Computed values

At the B2GP-PLYP-D3(BJ)//ωB97X-D3(BJ) level, the reaction CFCl2I(g) → CFClI(g) + Cl(g) (remark: not checked against measurements) shows a bond dissociation energy (BDE) at 0 K of 3.06 eV.
According to B2GP-PLYP-D3(BJ)//ωB97X-D3(BJ), the reaction HfCl2(NH3)(g) → HfCl(NH3)(g) + Cl(g) (remark: not checked against measurements) has a bond dissociation energy (BDE) at 0 K of 4.89 eV.
At the B2GP-PLYP-D3(BJ)//ωB97X-D3(BJ) level, the removal of CO from gaseous Pt(CO)3(NH3) to leave Pt(CO)2(NH3) (remark: not checked against measurements) shows a bond dissociation energy (BDE) at 0 K of 0.76 eV.
At the ωB97M-V//ωB97X-D3(BJ) level, the gas-phase dissociation RuCpEt(CO)2 → RuCp(CO)2 + C2H5 (remark: not checked against measurements) shows a bond dissociation energy (BDE) at 0 K of 2.21 eV.
At the B2GP-PLYP-D3(BJ)//ωB97X-D3(BJ) level, the removal of OH from gaseous GeH(OH)3 to leave GeH(OH)2 (remark: not checked against measurements) shows a bond dissociation energy (BDE) at 0 K of 4.51 eV.
At the PBE0-D3(BJ)//ωB97X-D3(BJ) level, the gas-phase dissociation YCl2(OiPr) → YCl(OiPr) + Cl (remark: not checked against measurements) shows a bond dissociation energy (BDE) at 0 K of 5.20 eV.
According to r²SCAN-D4//ωB97X-D3(BJ), the gas-phase dissociation Cu(NEtMe) → Cu + NEtMe (remark: not checked against measurements) has a bond dissociation energy (BDE) at 0 K of 1.94 eV.
According to r²SCAN-D4//ωB97X-D3(BJ), the gas-phase dissociation CH2=CF → CF + CH2 (parent molecule: 1-fluorovinyl radical) (remark: not checked against measurements) has a bond dissociation energy (BDE) at 0 K of 5.35 eV.
At the PBE0-D3(BJ)//ωB97X-D3(BJ) level, the gas-phase dissociation Ga(OEt)3 → Ga(OEt)2 + OEt (remark: not checked against measurements; a structure keeps a stray imaginary mode) shows a bond dissociation energy (BDE) at 0 K of 3.49 eV.
At the r²SCAN-D4//ωB97X-D3(BJ) level, the gas-phase dissociation ReOBr → ReO + Br (remark: not checked against measurements; a ground state's spin is unsure; lacks the spin-orbit correction) shows a bond dissociation energy (BDE) at 0 K of 4.37 eV.
According to ωB97M-V//ωB97X-D3(BJ), the gas-phase dissociation POCl3 → PCl3 + O (remark: not checked against measurements) has a bond dissociation energy (BDE) at 0 K of 5.17 eV.
According to CCSD(T)//ωB97X-D3(BJ), the gas-phase dissociation BMe2(NEtMe) → BMe(NEtMe) + CH3 (remark: not checked against measurements) has a bond dissociation energy (BDE) at 0 K of 4.33 eV.
According to B2GP-PLYP-D3(BJ)//ωB97X-D3(BJ), the gas-phase dissociation MoCp(OMe) → MoCp + OCH3 (remark: not checked against measurements) has a bond dissociation energy (BDE) at 0 K of 5.13 eV.
According to r²SCAN-D4//ωB97X-D3(BJ), the gas-phase dissociation Mo(EtCp)2 → Mo(EtCp) + EtCp (remark: not checked against measurements) has a bond dissociation energy (BDE) at 0 K of 5.18 eV.
At the ωB97M-V//ωB97X-D3(BJ) level, the gas-phase dissociation InMe(NMe3) → InMe + NMe3 (remark: not checked against measurements) shows a bond dissociation energy (BDE) at 0 K of 0.47 eV.
According to CCSD(T)//ωB97X-D3(BJ), the gas-phase dissociation SeCl(NMe2) → Se(NMe2) + Cl (remark: not checked against measurements) has a bond dissociation energy (BDE) at 0 K of 2.55 eV.